Calculated properties

Crystal	Space group	Case	Theory	Result
Ca3Zn2Ge4	C2/m	(010) face, film thickness 6.3 Å	PBEsol	average DOS within approximately ±0.2 eV of the Fermi level 0.522 states/eV per atom
Y5NiAu4	P4/mmm	(110) face, film thickness 9.9 Å	LDA	average DOS within approximately ±0.2 eV of the Fermi level 0.843 states/eV per atom
Hf2CuGe	P21/m	-	HSE06	average DOS within approximately ±0.2 eV of the Fermi level 0.576 states/eV per atom
Heusler Ni2MnIn	-	(110) face, film thickness 8.4 Å	AM05	average DOS within approximately ±0.2 eV of the Fermi level 0.686 states/eV per atom; spin polarisation near the Fermi level -17.52 %; largest on-site spin moment 3.904 μB
YRuSb2	P4/nmm	-	SOGGA	average DOS within approximately ±0.2 eV of the Fermi level 0.412 states/eV per atom
Mg2Ni3In	P63/mmc	(11-20) face, film thickness 7.6 Å	LDA	average DOS within approximately ±0.2 eV of the Fermi level 0.655 states/eV per atom
CsRbO2Cl	Cm	-	r²SCAN	average DOS within approximately ±0.2 eV of the Fermi level 1.836 states/eV per atom
Sr2FeMoO6	I4/m	-	r²SCAN	average DOS within approximately ±0.2 eV of the Fermi level 0.175 states/eV per atom; spin polarisation near the Fermi level -100 %; largest on-site spin moment 3.855 μB